Calculated properties

[mBJ] perovskite H3KMg, under uniaxial strain of -0.75% in the [111] direction: CBM effective mass = 0.45 m_0
[LDA] calcite CCaO3, under uniaxial strain of +3% in the [0001] direction (remark: doubtful): CBM effective mass = 1.82 m_0
[PBEsol] CuLi2Sb (F-43m), under uniaxial strain of +1% in the [111] direction: CBM effective mass = 0.47 m_0
[PBE] zinc-blende BP, at 20 gigapascals: CBM effective mass = 0.31 m_0; vs expt.: BP (zincblende, F-43m) at ambient pressure: electron mass 0.67 m_e (300 K)
[r2SCAN] ordered In0.5Al0.5Sb (P3m1): CBM effective mass = 0.09 m_0
[GLLB-SC] InNaO2 (R-3m), -2.25% [0001] uniaxial strain, lateral dimensions fixed: CBM effective mass = 0.37 m_0
[PBEsol] C2SiTi (P3m1), under uniaxial strain of -2% in the [0001] direction: CBM effective mass = 0.25 m_0
[PBEsol] vacancy-ordered double perovskite Rb2TiCl6 (Fm-3m) (remark: doubtful): CBM effective mass = 2.23 m_0